Relaxed structures from a DFT study of these cases:
- C on O's site with added H near the interface of amorphous SiO2 on amorphous InGaZnO4 (model 2)
- C on O's site near the interface of amorphous SiO2 on amorphous InGaZnO4 (model 2)

They can include metastable forms and reference structures, such as a clean host or a free molecule. Learned potentials proposed many of the starting structures, and made any amorphous part.

A periodic cell (CGa20HIn20O149Si35Zn20, charge +3), relaxed in r2SCAN:
246
Lattice="11 0 0 0 11 0 0 0 26.7144" pbc="T T T"
O 4.713 3.161 0.021
In 8.384 5.841 0.047
O 3.511 9.055 0.038
Zn 9.01 1.16 0.192
O 6.996 1.497 0.199
Zn 10.768 3.518 0.521
O 7.197 4.004 0.567
O 6.604 6.908 0.678
O 6.751 9.485 0.811
Zn 5.854 0.165 0.852
O 9.721 10.526 0.916
Ga 2.533 10.473 1.033
Zn 2.702 7.58 1.101
O 9.681 7.796 1.162
O 4.215 0.012 1.731
Zn 2.405 2.469 1.712
O 3.85 6.219 1.692
O 9.632 2.443 1.847
O 1.487 9.078 1.771
O 1.084 4.043 1.939
O 9.073 5.355 2.038
O 1.617 0.772 2.128
In 8.437 9.216 2.15
Zn 10.684 6.619 2.233
Zn 10.579 0.627 2.377
In 7.901 3.464 2.525
In 5.642 6.645 2.539
O 3.435 3.236 3.117
In 2.744 5.186 3.118
O 1.314 6.761 3.2
O 6.641 2.027 3.337
O 7.358 7.663 3.337
Ga 4.591 10.221 3.388
O 8.969 10.764 3.455
In 10.979 3.42 3.572
O 6.741 5.071 3.606
Ga 1.702 8.574 3.575
Ga 8.421 6.049 3.708
O 3.595 8.683 3.675
O 6.39 10.19 3.701
Zn 4.868 2.351 3.998
Zn 1.959 0.77 4.198
Ga 7.421 0.651 4.304
O 0.194 1.537 4.263
O 9.203 4.132 4.341
O 9.842 7.015 4.309
O 3.894 0.572 4.436
O 4.417 6.177 4.433
O 0.982 9.921 4.618
O 1.51 4.559 4.998
Zn 6.939 8.679 5.034
Zn 10.098 10.975 5.086
Ga 5.799 5.152 5.316
O 8.661 1.309 5.549
In 0.289 6.322 5.547
Ga 3.791 7.649 5.466
O 4.691 3.604 5.647
O 1.885 7.714 5.654
O 5.078 8.983 5.922
Ga 2.842 3.584 5.963
O 8.385 9.563 6.022
O 6.741 6.732 6.083
O 6.197 0.951 6.194
O 2.438 1.787 6.217
In 9.06 3.211 6.274
In 4.348 0.044 6.449
O 7.155 4.262 6.427
Ga 1.156 9.401 6.47
O 9.803 5.368 6.908
O 10.996 10.886 6.884
O 4.121 6.674 7.125
Zn 7.873 0.348 7.166
Zn 6.161 2.679 7.176
Ga 7.971 5.826 7.188
Ga 0.924 1.407 7.252
O 10.87 2.919 7.285
O 2.729 9.927 7.258
Zn 5.696 7.824 7.462
O 10.969 8.291 7.529
Ga 9.184 8.868 7.483
O 2.706 4.156 7.743
Zn 0.509 4.545 7.908
O 8.069 2.223 8.034
O 8.239 7.441 8.215
Ga 3.107 5.937 8.425
O 4.417 0.746 8.53
Zn 3.327 2.531 8.691
O 1.254 6.085 8.666
O 8.444 10.126 8.699
O 1.643 1.502 8.951
O 5.581 3.126 8.982
O 5.473 8.925 8.968
O 7.582 5.181 9.109
In 3.548 9.848 9.169
Ga 0.726 7.838 9.304
Ga 8.536 2.48 9.735
O 2.71 7.896 9.659
Ga 5.928 4.717 9.786
Ga 8.699 6.522 9.795
O 4.271 5.628 9.912
Zn 9.956 10.518 9.886
O 9.948 1.416 10.094
O 0.635 9.616 10.073
In 7.07 9.202 10.197
Ga 0.617 2.194 10.266
O 10.268 7.257 10.323
In 5.183 1.442 10.409
O 9.677 4.212 10.394
C 10.922 4.094 10.512
O 3.599 2.815 10.637
H 0.424 5.008 10.877
O 3.51 10.816 11.053
O 7.42 2.257 11.185
O 7.747 7.316 11.159
Ga 3.538 7.362 11.245
O 6.13 10.785 11.322
O 8.761 9.891 11.437
Ga 3.81 4.362 11.567
O 1.044 1.447 11.848
O 5.898 4.747 11.758
O 5.216 8.03 11.786
In 1.547 10.407 11.792
O 2.99 5.923 12.259
In 9.597 8.18 12.331
In 7.722 0.502 12.49
O 2.711 8.641 12.464
In 4.519 9.848 12.645
In 6.46 6.637 12.719
Zn 7 3.457 12.814
O 10.876 6.629 12.907
O 3.369 3.531 13.153
Zn 10.114 5.062 13.28
O 0.25 9.345 13.312
Zn 1.484 7.468 13.413
O 6.299 1.845 13.568
In 1.641 2.294 13.612
O 8.204 7.241 13.811
O 1.948 0.192 13.936
O 10.639 3.197 13.858
O 8.41 4.262 13.919
O 8.4 10.657 14.152
O 5.358 10.558 14.293
In 3.303 5.141 14.419
O 5.218 6.292 14.421
Si 0.883 10.18 14.614
Si 5.509 1.075 14.79
Si 9.452 3.459 14.974
O 4.042 1.709 15.099
O 2.155 6.702 15.145
O 2.015 3.425 15.325
Si 8.219 7.611 15.423
O 10.72 10.966 15.388
Si 9.21 10.362 15.489
O 1.603 9.162 15.631
O 8.69 2.265 15.689
Si 5.342 7.292 15.745
O 6.707 8.123 15.711
O 4.114 8.333 15.703
O 9.334 8.744 15.652
Si 3.27 2.734 16.071
O 10.096 4.49 16.063
Si 2.578 7.98 16.103
O 6.313 1.266 16.18
O 4.269 4.062 16.21
O 8.495 6.4 16.435
Si 7.808 1.392 16.762
O 8.512 10.95 16.817
O 5.224 6.338 17.038
Si 9.506 5.438 17.265
O 2.786 2.011 17.38
Si 4.921 4.831 17.516
O 2.504 7.709 17.665
O 6.236 4.054 17.925
O 10.564 6.288 18.139
O 7.823 2.051 18.218
O 0.556 0.846 18.347
O 8.736 4.523 18.326
O 3.788 4.771 18.636
Si 1.838 1.827 18.665
Si 7.534 3.548 18.747
O 1.286 3.243 19.201
Si 2.58 7.965 19.27
O 9.841 9.78 19.265
Si 10.77 0.091 19.565
O 3.032 9.471 19.604
O 2.852 1.132 19.709
Si 10.847 6.598 19.734
O 1.13 7.567 19.834
O 3.657 7.001 19.966
Si 3.814 5.413 20.139
O 7.315 3.585 20.324
O 9.831 1.159 20.361
O 9.656 7.446 20.442
O 0.095 5.184 20.503
Si 2.545 10.745 20.481
Si 1.207 4.007 20.633
Si 9.246 9.006 20.606
O 0.947 10.633 20.593
O 5.257 5.172 20.753
O 7.65 9.075 20.936
O 2.63 4.713 20.968
Si 6.414 4.315 21.453
Si 9.332 0.602 21.81
O 0.95 2.868 21.758
O 9.785 9.996 21.834
O 7.712 0.552 21.921
O 3.188 10.878 21.929
O 5.562 9.917 22.237
Si 7.159 10.024 22.186
O 5.712 3.144 22.305
O 7.272 5.354 22.298
O 10.005 1.521 22.951
Si 4.347 10.645 23.001
Si 0.437 2.257 23.158
O 8.736 7.36 23.312
O 9.587 4.956 23.38
Si 8.215 5.828 23.507
O 4.919 1.004 23.667
Si 5.253 2.575 23.714
O 7.742 9.691 23.673
O 1.355 1.201 24.015
O 3.882 3.304 24.239
O 0.459 3.461 24.228
O 3.705 9.763 24.183
O 0.909 5.986 24.26
Si 8.793 8.632 24.308
Si 10.746 4.873 24.468
O 10.239 9.146 24.744
O 6.423 2.885 24.806
O 3.215 7.228 24.829
O 7.529 5.604 24.925
O 5.549 8.357 25.338
Si 3.954 8.608 25.258
Si 2.01 6.306 25.392
Si 1.164 1.228 25.631
O 8.111 8.148 25.74
Si 3.408 3.475 25.762
O 2.658 4.889 25.969
O 10.209 4.91 26.025
O 10.755 1.813 26.188
O 1.457 10.753 26.237
O 2.353 2.28 26.291
Si 6.335 2.947 26.416
Si 6.672 8.242 26.463
O 1.259 7.112 26.592
In 10.953 9.016 26.651

A periodic cell (CGa20HIn20O149Si35Zn20, charge +2, net moment 1 μB), relaxed in r2SCAN:
246
Lattice="11 0 0 0 11 0 0 0 26.7144" pbc="T T T"
In 0.006 9.006 0.006
In 8.434 5.804 0.088
O 3.546 9.016 0.14
Zn 9.036 1.144 0.212
O 7.005 1.467 0.169
Zn 10.758 3.494 0.605
O 7.253 3.971 0.57
O 6.72 6.905 0.734
Zn 5.888 0.157 0.904
O 6.798 9.475 0.88
O 9.753 10.513 0.95
Ga 2.565 10.474 1.064
Zn 2.693 7.524 1.218
O 9.75 7.764 1.243
Zn 2.402 2.519 1.698
O 3.969 6.192 1.699
O 4.241 0.033 1.771
O 9.589 2.386 1.82
O 1.468 9.139 1.805
O 1.062 4.046 2.017
O 1.633 0.814 2.117
O 9.108 5.319 2.102
In 8.509 9.192 2.201
Zn 10.745 6.535 2.308
Zn 10.592 0.677 2.395
In 7.933 3.437 2.572
In 5.748 6.611 2.571
O 1.501 6.792 2.972
O 3.492 3.25 3.065
In 2.852 5.199 3.182
O 6.644 2.008 3.377
O 7.481 7.627 3.43
Ga 4.594 10.246 3.433
O 8.998 10.761 3.504
Ga 1.674 8.557 3.611
O 6.796 5.052 3.675
O 3.58 8.726 3.702
O 6.391 10.178 3.747
In 0.099 3.533 3.774
Ga 8.524 5.991 3.821
Zn 4.864 2.366 4.038
Zn 1.967 0.746 4.133
Ga 7.441 0.63 4.33
O 0.247 1.581 4.295
O 9.203 4.053 4.4
O 4.481 6.217 4.422
O 10.074 6.773 4.424
O 3.873 0.594 4.48
O 0.959 9.96 4.618
Zn 10.143 0.05 5.122
O 1.574 4.59 5.12
Zn 6.897 8.66 5.064
Ga 5.783 5.14 5.358
Ga 3.779 7.68 5.437
O 8.649 1.273 5.609
O 1.861 7.742 5.567
O 4.631 3.62 5.662
O 5.058 8.99 5.97
Ga 2.83 3.572 6.127
In 0.281 6.33 6.056
O 8.32 9.495 6.083
O 6.74 6.707 6.167
O 6.168 0.931 6.282
In 9.049 3.196 6.35
O 2.531 1.752 6.438
Ga 1.142 9.409 6.449
In 4.287 0.087 6.52
O 7.08 4.199 6.461
O 0.008 10.875 6.946
O 4.106 6.606 7.025
O 9.653 5.271 7.127
Zn 7.854 0.291 7.214
O 10.933 2.883 7.234
Zn 6.141 2.638 7.266
Ga 7.842 5.736 7.327
O 2.71 9.864 7.301
Ga 0.954 1.365 7.369
Zn 5.641 7.779 7.472
O 10.902 8.263 7.458
Ga 9.078 8.743 7.527
O 2.719 4.084 7.945
O 8.093 2.195 8.06
O 1.229 6.162 8.15
Zn 0.623 4.31 8.239
Ga 3.112 5.963 8.378
O 8.229 7.34 8.427
O 4.409 0.633 8.653
O 8.466 10.062 8.732
Zn 3.326 2.397 8.87
O 5.418 3.022 9.032
O 1.53 1.457 9.133
O 5.464 8.7 9.091
O 7.459 5.016 9.152
Ga 0.785 7.777 9.222
In 3.587 9.733 9.197
O 2.732 7.711 9.606
Ga 8.529 2.642 9.724
Zn 10.101 10.387 9.737
Ga 8.889 6.134 9.821
Ga 5.804 4.599 9.856
O 4.275 5.674 9.852
O 0.801 9.558 10.004
O 9.634 4.215 10.22
O 10.452 7.036 10.25
In 7.174 8.826 10.246
O 9.737 1.29 10.327
C 10.978 4.009 10.383
Ga 0.487 2.088 10.492
In 5.236 1.316 10.612
H 0.478 4.953 10.644
O 3.556 2.645 10.865
O 7.34 2.243 11.088
Ga 3.839 7.194 11.122
O 3.695 10.709 11.107
O 7.98 6.92 11.23
O 8.995 9.526 11.34
O 6.397 10.607 11.288
Ga 3.688 4.152 11.777
O 5.7 4.583 11.791
O 5.512 7.83 11.805
In 1.73 10.29 11.799
In 8.266 0.431 11.874
O 0.858 1.2 12.021
O 3.221 5.874 12.298
In 9.751 7.806 12.29
O 2.95 8.514 12.332
In 4.813 9.679 12.621
Zn 6.903 3.224 12.785
In 6.718 6.271 12.82
O 0.156 6.418 12.877
Zn 0.531 4.643 12.95
O 5.567 1.962 13.156
O 2.348 3.758 13.206
Zn 1.659 7.464 13.284
O 0.362 9.14 13.295
O 8.02 4.525 13.623
O 10.403 3.327 13.739
O 8.487 0.551 13.847
O 8.265 7.321 13.847
In 1.184 1.935 13.932
O 2.094 10.935 13.929
O 5.261 10.617 14.316
In 3.316 5.244 14.408
O 5.218 6.283 14.408
Si 5.275 1.196 14.568
Si 0.914 10.037 14.569
Si 9.199 3.976 14.658
O 10.81 0.158 15.03
O 3.829 1.784 15.081
Si 9.182 10.871 15.109
O 2.086 6.714 15.157
O 9.088 9.268 15.213
Si 8.163 7.965 15.336
O 8.51 2.869 15.579
O 6.583 8.253 15.589
O 3.999 8.364 15.604
O 1.561 2.931 15.662
O 9.843 5.057 15.705
Si 5.264 7.358 15.67
O 6.261 1.608 15.799
O 1.413 9.133 15.802
Si 2.5 7.982 16.125
Si 3.042 2.659 16.167
O 3.865 4.166 16.202
O 8.566 0.436 16.475
Si 7.709 1.801 16.48
O 8.613 7.088 16.596
O 5.093 6.402 16.965
Si 9.4 5.773 17.112
Si 4.671 4.93 17.472
O 3.046 2.043 17.626
O 2.563 7.696 17.686
O 5.953 4.092 17.846
O 7.685 2.277 18.017
O 8.438 4.823 17.981
O 10.569 6.259 18.12
O 0.684 0.868 18.415
Si 7.374 3.763 18.558
O 3.634 4.958 18.675
Si 1.952 1.854 18.801
O 1.352 3.275 19.265
Si 2.568 8.015 19.281
O 9.866 9.831 19.255
Si 10.815 0.126 19.589
O 2.983 9.543 19.557
Si 10.833 6.612 19.702
O 1.109 7.595 19.8
O 2.874 1.178 19.942
O 3.634 7.118 20.079
O 7.302 3.815 20.156
Si 3.775 5.523 20.206
O 9.858 1.192 20.367
O 9.644 7.476 20.396
O 0.083 5.214 20.5
Si 9.257 9.04 20.587
Si 2.539 10.729 20.574
Si 1.214 4.06 20.678
O 0.94 10.639 20.663
O 5.23 5.256 20.776
O 7.665 9.104 20.94
O 2.612 4.801 21.05
Si 6.453 4.424 21.4
Si 9.355 0.627 21.815
O 0.947 2.918 21.794
O 9.793 10.015 21.827
O 7.736 0.573 21.936
O 3.176 10.673 22.024
Si 7.205 10.037 22.218
O 5.823 3.216 22.265
O 7.335 5.424 22.274
O 5.611 9.903 22.304
O 10.028 1.535 22.965
Si 4.396 10.642 23.057
Si 0.454 2.279 23.189
O 8.797 7.388 23.344
O 9.621 4.971 23.42
O 4.934 1.083 23.54
Si 8.257 5.86 23.525
Si 5.32 2.635 23.663
O 7.813 9.715 23.697
O 1.385 1.22 24.021
O 3.954 3.367 24.21
O 0.483 3.473 24.265
O 0.938 6.001 24.287
Si 8.859 8.656 24.35
O 3.849 9.873 24.358
Si 10.78 4.887 24.513
O 6.48 2.886 24.781
O 3.231 7.304 24.813
O 10.304 9.16 24.795
O 7.567 5.636 24.941
Si 2.057 6.35 25.399
O 5.591 8.311 25.424
Si 4.005 8.627 25.354
Si 1.217 1.247 25.646
Si 3.467 3.513 25.738
O 8.171 8.182 25.778
O 2.734 4.936 25.95
O 10.251 4.904 26.072
O 10.805 1.81 26.214
O 1.541 10.776 26.24
O 2.4 2.33 26.271
Si 6.382 2.934 26.398
Si 6.742 8.242 26.521
O 1.31 7.136 26.604
O 4.767 3.179 26.703

A periodic cell (CGa20HIn20O149Si35Zn20, charge +3), relaxed in r2SCAN:
246
Lattice="11 0 0 0 11 0 0 0 26.7144" pbc="T T T"
In 8.417 5.83 0.073
Zn 9.018 1.154 0.195
O 6.996 1.486 0.176
O 3.53 9.021 0.154
Zn 10.756 3.515 0.575
O 7.246 3.983 0.559
O 6.693 6.912 0.717
Zn 5.859 0.164 0.868
O 6.762 9.483 0.859
O 9.716 10.518 0.93
Ga 2.537 10.477 1.065
Zn 2.669 7.529 1.208
O 9.714 7.77 1.216
Zn 2.399 2.502 1.687
O 3.93 6.178 1.675
O 4.212 0.068 1.755
O 1.433 9.142 1.801
O 9.626 2.413 1.865
O 1.076 4.056 1.988
O 1.597 0.814 2.142
O 9.103 5.321 2.092
In 8.471 9.198 2.176
Zn 10.726 6.558 2.274
Zn 10.576 0.648 2.372
In 7.919 3.443 2.55
In 5.713 6.6 2.538
O 1.466 6.789 2.988
O 3.436 3.222 3.113
In 2.813 5.184 3.147
O 6.644 2.013 3.374
O 7.441 7.624 3.399
Ga 4.579 10.247 3.398
O 8.997 10.756 3.489
O 6.781 5.044 3.639
Ga 1.654 8.571 3.598
In 0.038 3.497 3.68
O 3.566 8.723 3.668
O 6.381 10.181 3.704
Ga 8.497 6.002 3.789
Zn 4.858 2.344 4.008
Zn 1.952 0.779 4.158
Ga 7.434 0.623 4.311
O 0.242 1.611 4.376
O 9.196 4.064 4.403
O 4.465 6.186 4.388
O 10.017 6.837 4.391
O 3.86 0.58 4.473
O 0.939 9.968 4.626
Zn 6.882 8.659 5.018
Zn 10.156 0.043 5.111
O 1.527 4.563 5.16
Ga 5.788 5.12 5.319
Ga 3.772 7.663 5.389
O 1.855 7.752 5.532
O 8.651 1.24 5.602
O 4.653 3.593 5.664
In 0.286 6.352 5.937
O 5.062 8.962 5.926
Ga 2.848 3.555 6.105
O 6.751 6.655 6.136
O 8.302 9.477 6.059
O 6.166 0.889 6.228
In 9.059 3.143 6.328
O 2.491 1.751 6.433
O 7.112 4.155 6.418
Ga 1.129 9.398 6.447
In 4.29 0.029 6.486
O 4.084 6.606 6.97
O 0.01 10.861 6.986
O 9.713 5.246 7.066
Zn 7.832 0.233 7.18
Zn 6.107 2.616 7.171
Ga 7.885 5.684 7.265
O 2.709 9.816 7.284
Ga 0.964 1.345 7.416
Zn 5.648 7.727 7.423
O 10.902 8.23 7.443
O 10.813 2.793 7.484
Ga 9.084 8.717 7.481
O 2.739 4.074 7.94
Zn 0.634 4.371 7.937
O 8.035 2.104 8.051
O 1.26 6.142 8.116
Ga 3.159 5.958 8.371
O 8.226 7.306 8.366
O 4.378 0.576 8.586
O 8.472 10.006 8.718
Zn 3.35 2.443 8.936
O 5.439 3.001 8.965
O 5.504 8.707 9.007
O 7.591 4.925 9.097
O 1.583 1.471 9.18
Ga 0.805 7.702 9.209
In 3.588 9.616 9.156
O 2.737 7.607 9.644
Ga 8.492 2.464 9.712
O 4.481 5.783 9.71
Zn 10.115 10.288 9.704
Ga 5.871 4.578 9.79
Ga 8.874 6.16 9.758
O 0.815 9.476 10.005
O 10.485 6.906 10.229
In 7.181 8.763 10.204
O 9.742 1.189 10.336
O 9.67 4.068 10.333
In 5.314 1.161 10.391
Ga 0.489 1.953 10.542
C 10.881 3.875 10.609
H 0.416 4.823 10.814
O 3.768 2.495 10.941
O 3.692 10.584 11.037
O 7.335 2.117 11.143
Ga 3.922 7.023 11.145
O 8.019 6.904 11.2
O 6.435 10.536 11.212
O 9.043 9.438 11.321
O 5.942 4.587 11.668
O 5.568 7.82 11.792
In 1.762 10.195 11.8
In 8.296 0.296 11.895
O 0.883 1.108 12.074
Ga 4.044 3.757 12.166
O 3.519 5.606 12.316
In 9.807 7.724 12.278
O 3.018 8.377 12.351
In 4.819 9.651 12.581
Zn 7.014 3.249 12.716
In 6.78 6.255 12.8
O 0.263 6.351 12.838
Zn 0.738 4.67 13.339
O 0.387 9.081 13.301
O 2.426 3.657 13.381
Zn 1.7 7.445 13.351
O 5.255 2.854 13.527
O 8.121 4.54 13.596
O 5.342 0.175 13.777
O 8.556 0.595 13.833
O 10.466 3.316 13.758
O 8.306 7.344 13.831
O 2.139 10.846 13.932
In 1.214 1.861 14.005
In 3.509 5.258 14.426
O 5.349 6.338 14.424
Si 5.158 1.544 14.568
Si 0.933 9.987 14.577
Si 9.253 3.978 14.661
O 10.853 0.138 15.036
Si 9.209 10.896 15.113
O 3.699 1.722 15.249
O 2.201 6.69 15.174
O 9.128 9.292 15.204
Si 8.202 7.99 15.323
O 8.53 2.888 15.573
O 6.628 8.338 15.587
O 4.055 8.421 15.575
O 9.896 5.064 15.707
Si 5.327 7.411 15.681
O 6.242 1.709 15.759
O 1.442 2.883 15.767
O 1.422 9.077 15.806
Si 2.569 7.986 16.136
Si 2.933 2.705 16.276
O 3.809 4.186 16.254
O 8.53 0.461 16.446
Si 7.692 1.842 16.462
O 8.625 7.087 16.567
O 5.084 6.431 16.947
Si 9.409 5.776 17.111
Si 4.64 4.974 17.505
O 3.014 2.142 17.748
O 2.652 7.736 17.697
O 5.92 4.131 17.866
O 8.416 4.829 17.944
O 7.649 2.301 18
O 10.554 6.268 18.134
O 0.645 0.924 18.457
Si 7.349 3.788 18.553
O 3.602 5.043 18.701
Si 1.892 1.916 18.889
O 1.284 3.34 19.32
Si 2.572 8.069 19.293
O 9.803 9.889 19.256
Si 10.771 0.162 19.614
O 2.969 9.603 19.559
Si 10.818 6.668 19.707
O 1.089 7.659 19.746
O 2.796 1.232 20.038
O 7.287 3.841 20.15
O 3.603 7.175 20.142
Si 3.751 5.578 20.244
O 9.829 1.233 20.404
O 9.621 7.53 20.385
O 0.072 5.301 20.551
Si 9.211 9.084 20.587
Si 2.489 10.751 20.607
Si 1.18 4.129 20.732
O 0.891 10.628 20.669
O 5.216 5.293 20.777
O 7.619 9.136 20.939
O 2.598 4.842 21.088
Si 6.436 4.45 21.396
Si 9.312 0.658 21.842
O 0.9 2.984 21.84
O 9.746 10.046 21.838
O 7.693 0.602 21.957
O 3.115 10.651 22.059
Si 7.16 10.062 22.222
O 5.802 3.246 22.261
O 7.327 5.446 22.262
O 5.567 9.923 22.311
O 9.99 1.558 22.997
Si 4.354 10.66 23.068
Si 0.415 2.306 23.216
O 8.784 7.403 23.336
O 9.604 4.982 23.419
O 4.888 1.112 23.519
Si 8.242 5.877 23.517
Si 5.292 2.656 23.653
O 7.769 9.725 23.698
O 1.358 1.24 24.028
O 3.934 3.393 24.213
O 0.451 3.483 24.314
O 0.919 6.016 24.278
Si 8.83 8.675 24.337
O 3.832 9.915 24.395
Si 10.758 4.909 24.516
O 6.455 2.888 24.775
O 3.196 7.331 24.811
O 10.272 9.191 24.781
O 7.548 5.648 24.931
Si 2.032 6.364 25.393
O 5.56 8.309 25.409
Si 3.979 8.644 25.358
Si 1.2 1.258 25.65
Si 3.449 3.533 25.739
O 8.147 8.191 25.767
O 2.709 4.952 25.951
O 10.234 4.939 26.078
O 10.788 1.815 26.233
O 1.517 10.787 26.247
O 2.386 2.34 26.279
Si 6.365 2.949 26.39
Si 6.714 8.247 26.5
O 1.28 7.147 26.602
O 4.751 3.197 26.708
In 10.976 9.012 26.695

A periodic cell (CGa20HIn20O149Si35Zn20, charge +1), relaxed in r2SCAN:
246
Lattice="11 0 0 0 11 0 0 0 26.7144" pbc="T T T"
In 10.989 9.004 0.032
O 6.989 1.464 0.139
In 8.42 5.802 0.107
Zn 9.025 1.135 0.217
O 3.534 9.003 0.159
Zn 10.735 3.493 0.625
O 7.244 3.964 0.569
O 6.709 6.906 0.738
Zn 5.889 0.169 0.92
O 6.789 9.479 0.887
O 9.738 10.509 0.966
Ga 2.553 10.468 1.075
Zn 2.68 7.509 1.234
O 9.73 7.761 1.263
Zn 2.384 2.509 1.702
O 3.97 6.176 1.686
O 4.237 0.024 1.767
O 9.556 2.364 1.796
O 1.442 9.139 1.807
O 1.045 4.026 2.032
O 1.631 0.805 2.122
O 9.101 5.301 2.103
In 8.489 9.194 2.231
Zn 10.728 6.524 2.326
Zn 10.576 0.681 2.415
In 7.927 3.413 2.584
In 5.744 6.591 2.574
O 1.506 6.781 2.933
O 3.518 3.248 3.019
In 2.856 5.186 3.181
O 6.637 1.978 3.379
O 7.486 7.598 3.44
Ga 4.596 10.217 3.42
O 8.981 10.76 3.527
Ga 1.649 8.54 3.614
O 6.793 5.029 3.665
O 3.562 8.709 3.675
O 6.396 10.152 3.725
In 0.116 3.538 3.821
Ga 8.528 5.958 3.836
Zn 4.851 2.346 4.02
Zn 1.966 0.736 4.153
O 0.235 1.566 4.267
Ga 7.411 0.618 4.387
O 9.199 4.026 4.398
O 4.484 6.202 4.402
O 10.096 6.721 4.424
O 3.88 0.567 4.465
O 0.945 9.956 4.62
Zn 10.143 0.042 5.133
O 1.611 4.576 5.106
Zn 6.896 8.639 5.066
Ga 5.779 5.116 5.347
Ga 3.756 7.666 5.411
O 1.834 7.723 5.521
O 8.669 1.272 5.629
O 4.627 3.596 5.643
O 5.056 8.965 5.93
In 0.281 6.281 6.094
O 8.329 9.463 6.075
O 6.199 0.877 6.233
Ga 2.834 3.548 6.152
O 6.728 6.676 6.167
O 2.527 1.718 6.384
In 9.074 3.195 6.38
O 7.083 4.168 6.422
Ga 1.124 9.383 6.446
In 4.297 0.034 6.496
O 4.067 6.601 6.975
O 0.022 10.87 6.962
O 9.619 5.261 7.111
Zn 7.9 0.282 7.233
Zn 6.154 2.609 7.194
O 0.003 2.914 7.166
Ga 7.818 5.706 7.338
O 2.717 9.785 7.267
Ga 0.974 1.367 7.363
Zn 5.616 7.733 7.453
O 10.896 8.238 7.451
Ga 9.068 8.7 7.526
O 2.76 4.057 7.968
O 8.103 2.173 8.083
O 1.232 6.12 8.096
Zn 0.687 4.205 8.397
Ga 3.125 5.958 8.372
O 8.23 7.313 8.454
O 4.385 0.548 8.584
O 8.495 10.043 8.72
O 5.422 2.975 8.949
Zn 3.35 2.404 8.953
O 5.502 8.725 9.022
O 1.566 1.464 9.125
O 7.454 4.967 9.108
Ga 0.791 7.716 9.211
In 3.566 9.612 9.169
O 2.712 7.607 9.631
Ga 8.563 2.654 9.744
O 4.434 5.781 9.714
Zn 10.149 10.366 9.691
Ga 5.789 4.551 9.818
Ga 8.913 6.024 9.825
O 0.836 9.516 9.974
O 9.589 4.197 10.248
O 10.475 6.967 10.243
In 7.199 8.719 10.211
O 9.764 1.264 10.306
H 0.548 4.969 10.298
In 5.353 1.157 10.382
Ga 0.503 2.086 10.496
C 0.047 4.002 10.461
O 3.792 2.468 10.916
O 3.695 10.575 11.047
O 7.345 2.146 11.1
O 8.006 6.865 11.217
Ga 3.862 7.002 11.168
O 6.441 10.529 11.223
O 9.041 9.455 11.308
O 5.878 4.548 11.709
In 8.32 0.34 11.829
O 5.529 7.791 11.79
In 1.744 10.245 11.79
O 0.878 1.166 12.009
Ga 4.047 3.681 12.207
O 3.41 5.572 12.27
In 9.764 7.735 12.278
Zn 0.296 4.55 12.42
O 2.961 8.362 12.355
In 4.806 9.625 12.582
Zn 7.05 3.221 12.721
In 6.726 6.231 12.808
O 0.114 6.336 12.967
Zn 1.594 7.417 13.308
O 0.376 9.117 13.294
O 5.333 2.624 13.433
O 2.536 3.549 13.373
O 8.105 4.548 13.614
O 8.523 0.67 13.788
O 10.482 3.389 13.756
O 8.24 7.329 13.835
In 1.175 1.972 13.927
O 2.122 10.913 13.898
O 5.381 10.971 13.953
In 3.246 5.248 14.377
O 5.209 6.288 14.394
Si 0.929 10.047 14.545
Si 5.222 1.43 14.58
Si 9.287 4.037 14.66
O 10.815 0.165 14.986
O 9.017 9.342 15.116
Si 9.179 10.939 15.051
O 2.09 6.74 15.195
O 3.788 1.661 15.294
Si 8.141 8.013 15.3
O 8.597 2.928 15.588
Si 5.248 7.359 15.64
O 6.559 8.275 15.577
O 4.008 8.412 15.573
O 9.861 5.131 15.734
O 6.306 1.71 15.758
O 1.464 2.782 15.782
O 1.412 9.168 15.807
Si 2.513 8.027 16.119
Si 2.966 2.648 16.25
O 3.77 4.173 16.221
O 8.573 0.492 16.431
Si 7.749 1.879 16.452
O 8.644 7.197 16.584
O 5.046 6.412 16.942
Si 9.371 5.85 17.11
Si 4.601 4.945 17.459
O 2.594 7.774 17.689
O 3.047 2.143 17.756
O 5.878 4.098 17.854
O 8.338 4.934 17.944
O 7.699 2.352 17.993
O 10.522 6.291 18.161
O 0.668 0.92 18.472
Si 7.327 3.827 18.529
O 3.594 5.027 18.69
Si 1.92 1.92 18.879
O 1.294 3.335 19.323
Si 2.558 8.076 19.282
O 9.832 9.886 19.283
Si 10.79 0.17 19.628
O 2.961 9.607 19.574
Si 10.815 6.669 19.724
O 1.09 7.655 19.778
O 2.814 1.24 20.046
O 7.272 3.868 20.133
O 3.608 7.179 20.106
Si 3.754 5.582 20.217
O 9.834 1.235 20.412
O 9.632 7.532 20.429
O 0.072 5.293 20.556
Si 9.233 9.089 20.612
Si 2.501 10.763 20.619
Si 1.191 4.129 20.729
O 0.903 10.654 20.703
O 5.212 5.313 20.787
O 7.64 9.146 20.96
O 2.603 4.856 21.079
Si 6.434 4.462 21.39
O 0.919 2.985 21.841
Si 9.329 0.666 21.856
O 9.763 10.055 21.862
O 7.71 0.607 21.982
O 3.143 10.656 22.065
Si 7.185 10.065 22.25
O 5.801 3.25 22.251
O 7.331 5.438 22.278
O 5.592 9.922 22.331
O 10.006 1.573 23.003
Si 4.375 10.661 23.083
Si 0.438 2.312 23.223
O 9.613 4.979 23.438
O 8.786 7.399 23.356
O 4.909 1.115 23.525
Si 8.248 5.87 23.537
Si 5.303 2.665 23.651
O 7.797 9.725 23.721
O 1.374 1.238 24.026
O 3.939 3.394 24.204
O 0.475 3.491 24.312
O 0.925 6.018 24.288
Si 8.848 8.664 24.368
O 3.856 9.906 24.402
Si 10.768 4.907 24.537
O 6.468 2.906 24.765
O 3.217 7.326 24.803
O 10.293 9.167 24.813
O 7.557 5.644 24.95
Si 2.049 6.368 25.397
O 5.581 8.309 25.433
Si 3.998 8.635 25.372
Si 1.214 1.251 25.655
Si 3.456 3.528 25.736
O 8.16 8.184 25.789
O 2.726 4.954 25.944
O 10.243 4.922 26.093
O 10.8 1.807 26.22
O 1.545 10.781 26.24
O 2.393 2.342 26.268
Si 6.374 2.939 26.386
Si 6.732 8.245 26.533
O 1.302 7.149 26.6
O 4.761 3.188 26.689
